Calculated properties

Compound & Symmetry & System & Theory & Remark & Heat of formation [eV per atom] & observed \\
\hline
Ti$_3$Ni$_3$GeSi$_2$ & Imm2 & - & r2SCAN & - & -0.80 & - \\
LuCuNiGe2 & I-4m2 & - & WC & doubtful: it includes the strain energy of another functional's geometry & -0.57 & - \\
MgCd$_6$Se$_5$Te$_2$ & R3m & - & PET-MAD-S 1.6 (machine-learned potential) & - & -0.78 & - \\
infinite-layer SrCuO$_2$ & - & - & TPSS & doubtful: it includes the strain energy of another functional's geometry & -1.75 & - \\
Hg2Mn2STe3 & Pmmm & - & r2SCAN & - & -0.29 & - \\
tetragonal WB & - & - & r2SCAN & - & -0.37 & formation enthalpy = -71.1 kJ/mol, or -0.368 eV/atom (tetragonal, 298 K) \\
Ta$_2$Cr$_3$Fe & R$\bar{3}$m & - & PET-OMat-S (machine-learned potential) & - & -0.12 & - \\
ZrSeTe & C2 & - & r2SCAN+D3(BJ) & - & -1.31 & - \\
CdSn4S2Te3 & I4/mmm & - & r2SCAN & - & -0.30 & - \\
GdCu$_2$Ge$_2$ & I4/mmm & - & PET-OMat-S (machine-learned potential) & - & -0.51 & - \\
Pd$_4$CuIn$_5$ & P3m1 & - & PBEsol & - & -0.24 & - \\
SrMgSn$_2$O$_6$ & R3 & - & HSE06 & - & -2.19 & - \\
LaAg$_2$Si$_2$ & I4/mmm & - & PBEsol+D3 & doubtful: it includes the strain energy of another functional's geometry & -0.56 & - \\
WAg$_2$Ni$_2$ & C2/m & - & PBEsol & - & 0.32 & - \\
CdPd$_2$Ag & Fm$\bar{3}$m & - & HSE06 & - & -0.40 & - \\
ZrTa$_3$Si$_2$ & Fmm2 & - & r2SCAN & - & -0.63 & - \\
GaIn$_3$P$_2$Sb$_2$ & Amm2 & - & PBEsol & - & -0.10 & - \\
MnRh$_2$Ge$_4$ & P4/mmm & - & HSE06 & - & -0.08 & - \\
Ba4Zr3S10 & I4/mmm & - & vdW-DF2 & doubtful: it includes the strain energy of another functional's geometry & -2.11 & - \\
As$_2$Te$_3$ & R$\bar{3}$c & - & LDA & doubtful: it includes the strain energy of another functional's geometry & 0.14 & As2Te3 (monoclinic, C2/m): formation enthalpy = -37.7 kJ/mol (298.15 K) \\
NiAuPd$_3$Ag & P$\bar{6}$m2 & - & LAK & doubtful: it includes the strain energy of another functional's geometry & 0.17 & - \\
Nb$_3$Ta$_5$ & P4/mmm & - & LDA & doubtful: it includes the strain energy of another functional's geometry & 0.02 & - \\
Sc4Co2PdZn & R-3m & spins ferromagnetic & r2SCAN & doubtful: it includes the strain energy of another functional's geometry & -0.47 & - \\
MgB2S4 & I4/m & - & RPA@r2SCAN & - & -0.88 & - \\